DFT (r2SCAN) gives HfCu6Sb (P4/mmm) a formation energy from the elements of 0.04 eV per atom.
optB88-vdW predicts that intermetallic SrPdCu₄ (P-6m2) (remark: doubtful: it includes the strain energy of another functional's geometry) has a formation energy from the elements of -0.25 eV per atom.
DFT (r2SCAN) predicts that the niobium tin sulfide NbSn₂S₆ (C2/m) (remark: doubtful: it includes the strain energy of another functional's geometry) has a formation energy from the elements of -0.69 eV per atom.
PET-OMat-S (machine-learned potential) gives intermetallic Ni₄Pt₃ (Imm2) a formation energy from the elements of -0.05 eV per atom.
DFT (PBEsol) predicts that intermetallic Cu₁₀AlSn (P-62m) has a formation energy from the elements of -0.06 eV per atom.
In experiments on VI3 (phase not stated), the formation enthalpy is -64.7 kcal/mol (298 K). HSE06+D3(BJ) gives the vanadium iodide VI₃ (C2/m) (remark: doubtful: it includes the strain energy of another functional's geometry) a formation energy from the elements of -1.14 eV per atom.
DFT (r2SCAN) predicts that intermetallic Zr₄Co₄AlGa (C2/m) has a formation energy from the elements of -0.41 eV per atom.
DFT (LDA) gives intermetallic Mg₂Fe₃Ga (R-3m) a formation energy from the elements of -0.04 eV per atom.
rVV10 predicts that TiMo₃S₄Se₄ (P3m1) has a formation energy from the elements of -0.85 eV per atom.
DFT (LDA) gives Pb2Zn2SSe3 (P3m1) (remark: doubtful: it includes the strain energy of another functional's geometry) a formation energy from the elements of -0.40 eV per atom.
DFT (PBEsol) predicts that LaFe7O12 (Im-3) has a formation energy from the elements of -1.56 eV per atom.
vdW-DF-cx predicts that intermetallic PtAu₄Cu₃ (Pmmm) (remark: doubtful: it includes the strain energy of another functional's geometry) has a formation energy from the elements of -0.01 eV per atom.